Simulation summary

A magnesium–zirconium defect pair (MgAl–ZrAl) in alpha-aluminum(III) oxide [R-3c] (charge -1, spin 1/2, about C1 symmetry, nucleus: O with 3 Al at 1.80 to 1.95 Å and 1 Zr at 2.09 Å, 2.09 Å from the atom with the most spin) was studied in r2SCAN on HSE06 geometries (remark: in a test radical the isotropic part was over 25% off the all-electron value), where its isotropic ¹⁷O hyperfine constant A_iso equals -5.08 MHz and its anisotropic part b of the ¹⁷O hyperfine interaction (A∥ = a_iso + 2b) equals -5.95 MHz. A carbon–lutetium defect pair (CO–LuHf) in baddeleyite-type hafnium(IV) oxide (charge 0, spin 1/2, on the O site with 3 Hf at a mean 2.08 Å, about C1 symmetry, nucleus: O with 1 C at 1.47 Å and 3 Hf at 2.21 to 2.22 Å, 1.47 Å from the atom with the most spin) was studied in HSE06 hybrid DFT, where its isotropic ¹⁷O hyperfine constant A_iso equals -9.64 MHz, its anisotropic part b of the ¹⁷O hyperfine interaction (A∥ = a_iso + 2b) equals -11.1 MHz, its eQV_zz/h at the ¹⁷O nucleus equals -7.39 MHz, its asymmetry parameter η equals 0.40, its net unpaired spin inside the atomic Voronoi polyhedron equals 0.067 electrons and its s-projected spin magnetization within the atom's PAW sphere equals 0.001 electrons.